First-principles data

## monoclinic (P21/c) ZrO2 with Cr on 18.8% of the cation sites and compensating vacancies on 4.69% of the O sites, stress-free, one quasi-random Zr26Cr6O61 cell
r²SCAN+rVV10 results
mean Bader charge on Cr atoms: 1.86 e
mean Bader charge on Zr atoms: 2.67 e
mean Bader charge on O atoms: -1.32 e